Simulation summary

[HSE06] diamond cubic Si, zinc at a substitutional site, charge -1, spin 1/2, about Cs symmetry, nucleus: Si with 4 Si at 2.35 to 2.36 Å, 5.98 Å from the atom with the most spin (remark: the isotropic part lacks core polarization): isotropic part of the ²⁹Si hyperfine tensor = -9.39 MHz, ²⁹Si dipolar hyperfine coupling T (A∥ = a_iso + 2T) = -3.45 MHz